DFT results

r2SCAN+rVV10 with HSE06 band edges predicts that O vacancy in Hg(NO3)(OH) (space group P21/c) (site 4e at 0.44 0.2 0.5, in equilibrium with the phases into which the crystal would decompose) (remark: further charges may be stable) has an energy of defect formation with the Fermi level at the gap centre of 1.22 eV.